## monoclinic HfO2 in P21/c, vanadium (V, which isn't a vacancy) on Hf's site, charge 0, spin 1/2, about C1 symmetry, nucleus: Hf with 7 O at 2.04 to 2.24 Å, 3.39 Å from the atom with the most spin
HSE06 results
∫(ρ↑ − ρ↓) dV over the atom's Voronoi cell: 0.003 electrons
integrated d spin density inside the atomic PAW sphere: 0.002 electrons